Computed values

Crystal  Space group  Case  Functional  Height of Cl above the film's highest atom [Å]  Shortest distance from adsorbed Cl to Cu [Å]
Cu  Fm-3m  freestanding (111) thin film (t = 1.24 nm), slab of 6 atomic layers, ordered Cl adlayer (9 atoms/nm²) on the top surface  DFT (r2SCAN)  2.04  2.38